DFT results

Crystal  Symmetry  System  Theory  Remark  Result
Li3Cd  Fm-3m  +1.5% uniaxial strain along [111], other dimensions held  GGA-PBEsol  -  average nearest-neighbor distance 2.847 Å; d_min(Li–first shell) 2.847 Å; maximum distance from Li to its first-shell neighbors 2.889 Å
GaAl₃As₃Sb  Pmm2  -  MACE-MPA-0 (machine-learned potential)  -  lowest optical phonon frequency at Γ (imaginary shown as negative) 63.99 1/cm
Cd4Se3S  P-43m  -  Stillinger-Weber (force field)  -  atomic volume 26.9 Å³/atom
cadmium mercury telluride (CdHgTe₂)  P-6m2  0.5 GPa  LDA  doubtful  density of states within about 0.2 eV of the Fermi energy 0.273 states/eV per atom